First-principles data

## MnPS3, freestanding sheet, +0.75% in-plane biaxial strain
PET-OMat-S (machine-learned potential) results
ΔE vs. the undeformed cell: 0.922 meV atom⁻¹
avg. in-plane σ2D (tension > 0): 0.591 N/m

## HfZr2TiO8 (Cmm2), -3% biaxial strain in the (001) plane
PET-OMAD-S+D3(BJ) (machine-learned potential) results
ΔE vs. the undeformed cell: 24.95 meV atom⁻¹
⟨σ∥⟩ (tension positive): -11.62 GPa

## CoFe2Mn (P2/m, No. 10), +2% equibiaxial strain in (001), other strain components zero
PET-OMat-S (machine-learned potential) results
ΔE vs. the undeformed cell: 9.101 meV atom⁻¹
⟨σ∥⟩ (tension positive): 6.055 GPa

## Ti2ZrN2O (I4mm, No. 107), +1.5% equibiaxial strain in (100), other strain components zero
MACE-MPA-0 (machine-learned potential) results
ΔE vs. the undeformed cell: 7.866 meV atom⁻¹
⟨σ∥⟩ (tension positive): 7.456 GPa

## B2 AlCo, +0.75% axial strain in the [001] direction
MEAM (force field) results
ΔE vs. the undeformed cell: 0.410 meV atom⁻¹
axial stress under uniaxial loading (tensile positive): 1.490 GPa

## WZr2Ge6 (C222, No. 21), under +1.5% shear between [100] and [010]
PET-OMat-S (machine-learned potential) results
ΔE vs. the undeformed cell: 1.060 meV atom⁻¹
shear stress: 1.310 GPa

## ordered Ta0.5Nb0.5N (Pmm2, No. 25), +2.4% equibiaxial strain in (100), other strain components zero
PET-MAD-S 1.6 (machine-learned potential) results
ΔE vs. the undeformed cell: 25.26 meV atom⁻¹
⟨σ∥⟩ (tension positive): 15.20 GPa

## Ba2ZrTiO6 (Pmm2), +1.5% shear strain between [001] and [100]
PET-OMat-S (machine-learned potential) results
remark: doubtful: the cells may differ in a second way, such as a distortion that only some of them made, so their differences needn't come from the stated change
ΔE vs. the undeformed cell: -4.919 meV atom⁻¹
shear stress: 0.695 GPa